Simulation summary

diffusion of the interstitial O along the coincidence interface of RhAl(110) with O-terminated α-quartz SiO2(0001), 10:6 heterointerface supercell, azimuthal angle 0°, misfit strain of 0.9% and -1.1% accommodated in SiO2 by RPBE (remark: the same calculation in r2SCAN missed its lab check; an idealized interface; metastable, as the host can rebuild around the defect; some host atoms leave their sites in the lowest form) => segregation energy from the same defect in bulk RhAl (negative if bound) -2.32 eV
the reaction Rh(EtCp)(cod)* → Rh(EtCp)* + cod* on Rh(211) precovered with 11.2 H per nm², 1.78 nm² cell, cod: 1,5-cyclooctadiene by rev-vdW-DF2 (remark: this method missed its lab check on clean surfaces' barriers; the barrier may be too high, as the path starts above the reactants' lowest state; a lower path, on which other bonds change too, may exist; the clean surface was searched harder than the layer; DFT didn't follow the whole path; the clean surface's value is doubtful; it binds differently on the clean surface) => energy of the transition state less that on the clean surface, both relative to the gas 2.00 eV
amorphous phase of La2Si2O7, one Ne atom, one amorphous cell, at the diffusion path's bottleneck, nearest atom 1.87 Å from its center in the gas-free matrix, minimum penetrant–matrix distance Ne–O 2.37 Å by rev-vdW-DF2 on r2SCAN+rVV10 geometries (remark: not checked against measurements; a learned potential made the glass; bonds of the glass change; the gas only turns or shifts at the saddle; the top is approximate, as no saddle converged) => barrier to permeation (highest point of the easiest path through the glass, relative to the free gas) 1.53 eV
zinc-blende gallium(III) arsenide, C_As–S_As pair, charge state 0 by r²SCAN => Bader charge of As (mean over 2 atoms 4.4 Å from the defect's centre) -0.68 e, Bader charge of As (mean over 2 atoms 5.2 Å from the defect's centre) -0.68 e, Bader charge of Ga (mean over 2 atoms 5.8 Å from the defect's centre) 0.66 e, Bader charge of As (one atom 5.9 Å from the defect's centre) -0.67 e, Bader charge of Ga (mean over 2 atoms 6.4 Å from the defect's centre) 0.66 e